First-principles data

Crystal; Case; Functional; Remark; Result
α-cristobalite SiO2(101) with 4.9 single silanols per nm²; "reaction O-SiH2(NEt2)* + H2O → O-SiH2(OH)* + HNEt2 (co-reactant's ligand exchange; following O-H* + SiH2(NEt2)2 → O-SiH2(NEt2)* + HNEt2; the grafted Si is bonded to one O of the surface), 1.63 nm² cell"; ωB97M-V//r2SCAN+rVV10 with a CCSD(T) cluster correction; not checked against measurements; "adsorption energy before reaction (negative if bound) -0.64 eV; reaction energy (from the separated reactants to the separated products) -0.24 eV; reaction energy (from the separated reactants to the adsorbed products, before desorption) -1.09 eV; desorption energy of the gaseous product 0.85 eV"
amorphous Si3N4 with 4.3 NH2 and 4.3 NH per nm²; etch step (*N)3Si(NH2) + H2O(g) → (*N)3Si(OH) + NH3(g) (H2O replacing NH2), at the Si that starts bonded to N at 1.73, N at 1.73, N at 1.79 and N at 1.79 Å, whose 1.73 Å bond breaks, 1.16 nm² cell; rev-vdW-DF2//r2SCAN+rVV10; "not checked against measurements; one patch of a glass that a learned potential made; one site of one small amorphous model; the surface is metastable, as it has a lower form"; adsorption energy before reaction (negative if bound) -0.72 eV
otherwise H-covered Si(001)-2×1; reaction SbCl3(g) → SbCl2* + Cl* (dissociative adsorption) at the two atoms of one dimer (bare Si and bare Si), 2.36 nm² cell; HSE06-D3(BJ)//r2SCAN+rVV10 with a ωB97M-V cluster correction; not checked against measurements; "adsorption energy before reaction (negative if bound) -0.73 eV; reaction energy (from the separated reactants to the product) -3.15 eV"
clean (0001) surface of Co; reaction H2 → H* + H* (dissociative adsorption), 0.84 nm² cell; rev-vdW-DF2//r2SCAN+rVV10; not checked against measurements; "adsorption energy before reaction (negative if bound) -0.27 eV; reaction energy (from the separated reactants to the product) -0.98 eV"
clean Ge-terminated Si(001)-(2×1); reaction GeH4(g) → GeH3* + H* (dissociative adsorption) at the two atoms of one dimer (bare Ge and bare Ge), 2.36 nm² cell; rev-vdW-DF2//r2SCAN+rVV10; not checked against measurements; "adsorption energy before reaction (negative if bound) -0.33 eV; reaction energy (from the separated reactants to the product) -1.43 eV"
clean Ge(001)-2×1; reaction SiH2Cl2(g) → SiHCl2* + H* (dissociative adsorption) at the two atoms of one dimer (bare Ge and bare Ge), 2.56 nm² cell; HSE06-D3(BJ)//r2SCAN+rVV10; not checked against measurements; "adsorption energy before reaction (negative if bound) -0.59 eV; reaction energy (from the separated reactants to the product) -1.80 eV"
hydroxylated wurtzite ZnO(0001) with 5.6×10¹⁴ cm⁻² bridging OH groups; "reaction O-ZnEt* + H2O → O-Zn(OH)* + C2H6 (co-reactant's ligand exchange; following O-H* + ZnEt2 → O-ZnEt* + C2H6; the grafted Zn is bonded to one O and one OH of the surface), 1.08 nm² cell"; rev-vdW-DF2//r2SCAN+rVV10; "not checked against measurements; the polar slab has an unscreened field"; "adsorption energy before reaction (negative if bound) -1.12 eV; reaction energy (from the separated reactants to the separated products) -0.90 eV; reaction energy (from the separated reactants to the adsorbed products, before desorption) -1.16 eV; desorption energy of the gaseous product 0.26 eV"
Al2O3(0001) (α phase, bare surface); etch step CF4(g) → CF2 (on 1 O) + 2 F (each on 1 Al) (CF4 breaking its C-F bond), 1.37 nm² cell; r2SCAN+rVV10; not checked against measurements; "adsorption energy before reaction (negative if bound) -0.45 eV; reaction energy (from the separated reactants to the product) -2.52 eV"
clean (10-10) face of AlN; "reaction AlCl3(g) → AlCl2* + Cl* (dissociative adsorption; AlCl2 goes to the N atom and Cl to the Al atom) at two bonded surface atoms (bare Al and bare N), 1.23 nm² cell"; HSE06-D3(BJ)//r2SCAN+rVV10; not checked against measurements; "adsorption energy before reaction (negative if bound) -4.66 eV; reaction energy (from the separated reactants to the product) -4.74 eV"
clean (110) face of GaAs; "reaction AsH3(g) → AsH2* + H* (dissociative adsorption; AsH2 goes to the Ga atom and H to the As atom) at two bonded surface atoms (bare Ga and bare As), 1.35 nm² cell"; RPBE//r2SCAN+rVV10; not checked against measurements; "adsorption energy before reaction (negative if bound) -0.04 eV; reaction energy (from the separated reactants to the product) -0.10 eV"
H-passivated 4H-SiC(0001); reaction SiCl2(g) + H* → SiHCl2* (insertion in a surface bond) at a surface Si atom, 0.98 nm² cell; RPBE//r2SCAN+rVV10; not checked against measurements; "adsorption energy before reaction (negative if bound) 0.16 eV; reaction energy (from the separated reactants to the product) -0.41 eV"
(10-10) face of GaN with no preadsorbed species; "etch step *GaCl + HCl(g) → *GaCl-Cl + H (on 1 N) (HCl splitting its H-Cl bond; once the site has reacted with 1 HCl), 0.99 nm² cell"; r2SCAN+rVV10; not checked against measurements; adsorption energy before reaction (negative if bound) -0.82 eV
HfO2(-111) (monoclinic, fluorinated surface, 18.3 F/nm²); "ligand transfer F* + BCl3 → Cl* + BFCl2, which hands Cl to a top Hf atom (originally bonded to 5 F and 3 O; already with 1 Cl in place of as many F), 1.31 nm² cell"; ωB97M-V//r2SCAN+rVV10; "not checked against measurements; the starting surface has a lower form; the surface is metastable, as it has a lower form"; adsorption energy before reaction (negative if bound) -0.47 eV